Calculated properties

NaNd(SO4)2·H2O (P3121)
functional: r²SCAN
average volume of sodium atoms by Bader partitioning: 8.8 Å3
average volume of neodymium atoms by Bader partitioning: 15.6 Å3
average volume of hydrogen atoms by Bader partitioning: 2.1 Å3
average volume of sulfur atoms by Bader partitioning: 3.4 Å3
average volume of oxygen atoms by Bader partitioning: 15.8 Å3

orthorhombic CrMn2Te4 (Imma)
functional: r2SCAN+rVV10
per-atom electron population of the occupied Te(5p) states: 4.6
occupied Te 5p band center relative to the Fermi level: -3.12 eV

La2CoRuSi2 (P-4m2)
functional: r²SCAN
net magnetization: 0.00 μB/atom

tetragonal NiCeLi2O4 (I-4m2)
functional: r2SCAN+U
hole effective mass mh* in the (001) plane: 2.8 m_0
mh* along c: 0.90 m_0